Calculated properties

Compound  Method  r(Pb-O), leaving ligand, reactant geometry [Å]  Summed Wiberg-Mayer bond order to the departing ligand  Relaxed bond stiffness (inverse compliance) of the bond being cleaved [N/m]  Atoms-in-molecules (AIM) charge on the leaving ligand in the reactant [e]  ΔE_elec for dissociation into unrelaxed fragments [kJ mol⁻¹]
gas-phase reaction Pb(OMe)2 → Pb(OMe) + OMe  PBE0-D3(BJ)  2.090  0.79  241  -0.63  311